| Compound | Symmetry | Case | Method | Remark | ¹⁷O isotropic hyperfine coupling constant [MHz] | ¹⁷O axial hyperfine parameter b with A∥ = a + 2b [MHz] |
|---|---|---|---|---|---|---|
| alpha-quartz SiO2 | P3221 | As on Si's site next to Ge on Si's site, charge 0, spin 1/2, about C1 symmetry, nucleus: O with 1 Si at 1.63 Å and 1 As at 1.73 Å, 1.73 Å from the atom with the most spin | r2SCAN on HSE06 geometries | this charge is never the stable one; in a test radical the isotropic part was over 25% off the all-electron value | -27.0 | -5.67 |
| monoclinic HfO2 | P21/c | N on O's site, charge +2, spin 1/2, on the O site with 3 Hf at a mean 2.08 Å, about C1 symmetry, nucleus: O with 3 Hf at 2.05 to 2.11 Å, 2.71 Å from the atom with the most spin | r2SCAN on HSE06 geometries | in a test radical the isotropic part was over 25% off the all-electron value | -10.5 | -5.54 |
| alpha-Al2O3 | R-3c | vacancy of O next to a vacancy of O, charge +1, spin 1/2, about Ci symmetry, nucleus: O with 4 Al at 1.86 to 1.99 Å, 1.94 Å from the atom with the most spin, mean of 2 alike | r2SCAN on HSE06 geometries | in a test radical the isotropic part was over 25% off the all-electron value | -13.9 | -3.54 |